monoclinic GaRuCo₄ [C2/m]
functional: DFT-r2SCAN
formation energy per atom: 0.01 eV per atom

ScZr2Te4 [C2/m]
functional: r²SCAN+rVV10
crystal elongation from the Wulff construction: 1.03
flatness of the crystal's equilibrium form: 1.595
fractional area of the dominant set of symmetry-equivalent faces on the Wulff polyhedron: 40 %
average surface energy of the equilibrium crystal shape: 0.62 J m⁻²
formation energy of a 5 nm nanoparticle: -1.054 eV per atom
Wulff crystal sphericity: 0.86

ScSbO4 [Cmmm]
functional: DFT-HSE06
calculated smallest direct gap: 3.46 eV
calculated energy gap including spin-orbit interaction: 3.46 eV

tetragonal SnLi₂SiS₄ [I-42m]
functional: DFT-HSE06
calculated smallest direct gap: 2.56 eV
calculated energy gap including spin-orbit interaction: 2.32 eV

monoclinic Dy2O3 [C2/m], interstitial N
functional: r²SCAN, against HSE06's band edges
remark: 4f levels left out
EC − ED: 3.31 eV
acceptor ionization energy: 2.60 eV
deepest defect transition level, from the nearer of the VBM and CBM: 2.60 eV

WRu2Zn [Fm-3m], (331) surface
functional: DFT-r2SCAN
γ_surf: 3.00 J m⁻²

tetragonal AuBi₃Se₂ [I4/mmm], no spin
functional: r²SCAN+rVV10
crystal density: 9.85 g/cm3
crystal binding energy relative to isolated atoms: 2.98 eV per atom
DOS at EF: 0.467 per eV per atom

cubic SnNiCoSc (110) surface [F-43m]
functional: DFT-r2SCAN
γ_surf: 1.56 J m⁻²

TaAu [P4/mmm], interstitial He
functional: DFT-r2SCAN
interstitial helium binding energy: -3.64 eV
effective volume of one added helium atom: 8.1 Å^3
net spin moment change of the simulation cell after inserting one helium atom: 0.00 Bohr magnetons

orthorhombic SrGeSe₂ [Pmc2₁]
functional: HSE06+D3
formation energy per atom: -1.31 eV per atom

triclinic Ga₃IrN₂₀O₅₆ (100) surface [P1]
functional: DFT-r2SCAN
remark: perhaps lowered by a distortion
γ_surf: 0.08 J m⁻²

orthorhombic Ta₈HfBa₇O₁₆N₈ [Pmm2]
functional: DFT-r2SCAN
crystal density: 8.76 g/cm3
E_compound − E_competing phases: 145 meV atom⁻¹
crystal binding energy relative to isolated atoms: 6.74 eV per atom
DOS at EF: 0.10 per eV per atom

tetragonal Sr₂Cs₃H₇ [I4/mmm]
functional: DFT-r2SCAN
optical dielectric constant: 2.96
min ω_opt(Γ): 32 cm⁻¹
highest Γ-point phonon frequency including LO–TO splitting: 1133 cm⁻¹

orthorhombic Zn₃AuSr₄ (001) surface [Pmm2]
functional: RPBE
DFT (RPBE) adsorption energy for N*: -0.49 eV

D022 titanium trialuminide
functional: DFT-r2SCAN
formation energy per atom: -0.43 eV per atom
expt.: formation enthalpy = -35 kcal/mol (298 K)

monoclinic bismuth scandium oxide [C2/c]
functional: DFT-HSE06
optical dielectric constant: 4.82
min ω_opt(Γ): 52 cm⁻¹
highest Γ-point phonon frequency including LO–TO splitting: 667 cm⁻¹